First-principles data

Q: What does r2SCAN give for Ca3Au2Si3 (Cmcm)?
A: The nearest neighbours (Si–Si) is 2.30 Å, the nearest neighbours (Au–Si) is 2.50 Å, the nearest neighbours (Ca–Si) is 3.06 Å and the nearest neighbours (Ca–Au) is 3.08 Å.

Task: estimate the r2SCAN result for cubic YZnF₆ (Fm-3m).
Answer: interband ε2 (0.5 eV) 4.8, interband ε2 (0.75 eV) 0.07, interband ε2 (1 eV) 1.0, interband ε2 (1.25 eV) 0.46, interband ε2 (1.5 eV) 0.23 and interband ε2 (2 eV) 0.03